Ru₂LaC₂ (111) surface in Fddd / RPBE / RPBE activation energy for CO dissociation from the gas phase: 0.16 eV / RPBE activation energy for CO* dissociation: 1.67 eV / DFT-RPBE transition state energy for dissociative chemisorption of CO: 0.16 eV / RPBE molecular adsorption energy of CO: -1.51 eV / final-state energy E_FS for CO dissociation (adjacent fragments, RPBE): -1.06 eV